## interstitial N in a stack of amorphous Al2O3 between TaN(001) electrodes with 4.8 extra O per nm², in the electrode's outer plane at interface 1, 8.0×10¹³ per cm²
r²SCAN results
remark: one site in one model
shortest bond length of the N atom, to Ta: 1.88 Å
nitrogen Bader charge: -1.47 e